First-principles data

With PBEsol, we obtain for the (001) surface of WMo2 (space group Fmmm) (13.3 Å film) a WF of 4.7 eV.

With PBE, we obtain for the (11-20) surface of LiRh (space group P-6m2) (6.6 Å film) a WF of 3.5 eV.

With PBEsol, we obtain for a (111)-oriented surface of L12 TiCo₃ (6.1 Å film) a WF of 4.9 eV.

With PBEsol, we obtain for a (001)-oriented surface of AgAs₂ (space group Pnnm, #58) (6.8 Å film) a WF of 4.1 eV.

Calculations on a (110)-oriented surface of MoSi2-type Hf₂Cu (11.0 Å film) with r²SCAN+rVV10 yield a WF of 4.2 eV.

With PBEsol, we obtain for a (101̄0)-oriented surface of CoNi (space group R3̄m, #166) (4.2 Å film) a WF of 4.8 eV.

With PBE+D3(BJ), we obtain for a two-dimensional (2D) nanosheet of HfTe₂ (space group P3̄m1, #164) (5 layers) a WF of 4.8 eV.

With PBE, we obtain for the (10-10) surface of HfOs2 (space group P63/mmc) (13.5 Å film) a WF of 4.1 eV.

With PBEsol, we obtain for Br at the S position (5-fold site) in a sheet of ordered Sb₂S₁.₅Te₁.₅ (1 in 6) (remark: doubtful) a WF of 4.2 eV.

Calculations on a two-dimensional (2D) nanosheet of CdSnGe₂Te₂ (space group R3m, #160) (1 layer) with PBE+D3(BJ) (remark: doubtful) yield a WF of 5.5 eV.

With PBEsol, we obtain for a (101)-oriented surface of NbS₂ (space group P4₂/mnm, #136) (8.7 Å film) a WF of 5.3 eV.

With PBEsol, we obtain for the (10-10) surface of Ru2B3 (space group P63/mmc) (10.0 Å film) a WF of 5.1 eV.

Calculations on the (10-10) surface of Ni3C (space group R-3c) (5.2 Å film) with LDA yield a WF of 4.8 eV.

With HSE06, we obtain for As at the Se position (next to 3 Zn) in a sheet of ZnBi₂Se₄ (25% As) (remark: doubtful) a WF of 5.8 eV.

With AM05, we obtain for a sheet of HfSTe a WF of 4.7 eV.

Calculations on a (0001)-oriented surface of D019 Ti₃Al (6.9 Å film) with LDA yield a WF of 4.4 eV.